Simulation summary

At the rVV10 level, monoclinic C₆H₉N₃S₂ (#4) (under biaxial strain of -1.2% in the (001) plane) shows a computed smallest direct gap of 1.663 eV. At the DD-RSH-CAM level, rhombohedral Ca₂ZnSO₆ (#148) shows a computed smallest direct gap of 5.428 eV. At the r²SCAN level, rhombohedral Ga₂Al₅P₇ (#160) (uniaxial [11-20] strain of +1%) shows a computed smallest direct gap of 2.367 eV. At the r2SCANh+SOC level, monoclinic SiS₂ (#14) shows a computed smallest direct gap of 4.123 eV.